DFT results

the reaction SiH₃CH₃* → CH₃* + SiH₃* on the Co/Si termination of CoSi(100) precovered by Cp at 1.9 per nm² (1.56 nm² surface supercell) was studied in rev-vdW-DF2, where its TS C···Si distance (bond cleavage) equals 2.41 Å, its ν_imag of the transition state (magnitude, slab frozen) equals 423 cm^-1, its net Bader charge of the adsorbate at the transition state equals -0.11 e and its ZPE correction to the forward barrier equals -0.04 eV.
the reaction SiH3CH3* → CH3* + SiH3* on Si-terminated tetragonal WSi2(112) precovered with 14.5 Si per nm² (1.24 nm² cell) was studied in rev-vdW-DF2 (remark: the surface itself rearranges; the layer rearranges into a lower form than its reference; the search may have missed a lower arrangement of the layer), where its TS C···Si distance (bond cleavage) equals 2.45 Å, its ν_imag of the transition state (magnitude, slab frozen) equals 383 cm^-1, its net Bader charge of the adsorbate at the transition state equals -0.05 e and its ZPE correction to the forward barrier equals -0.09 eV.